Calculations on CrPt2 [Immm] (double counting: fixed, bands: r2scan, kelvin: 600) with r2SCAN+DMFT at 600 K with a fixed double counting yield a relative change in ρ at one-tenth of the assumed scattering rate of 29 %, a S²σ (paramagnetic, DMFT, T = 600 K) of 0.1 μW/(cm K²) and a paramagnetic DMFT electronic thermal conductivity at 600 K of 23.9 W/m-K. With r2SCAN+DMFT at 600 K with a fixed double counting, we obtain for Sr2LaCu3O6 [Cmcm] (double counting: fixed, bands: r2scan, kelvin: 600) a relative change in ρ at one-tenth of the assumed scattering rate of 48 %. With r2SCAN+DMFT at 600 K, we obtain for layered perovskite Sr2VO4 (double counting: following, bands: r2scan, kelvin: 600) a relative change in ρ at one-tenth of the assumed scattering rate of 54 %. Calculations on YMnGa [Imma] with r2SCAN+DMFT at 600 K with a fixed double counting yield a relative change in ρ at one-tenth of the assumed scattering rate of 8 %, a S²σ (paramagnetic, DMFT, T = 600 K) of 0.0 μW/(cm K²) and a paramagnetic DMFT electronic thermal conductivity at 600 K of 9.3 W/m-K.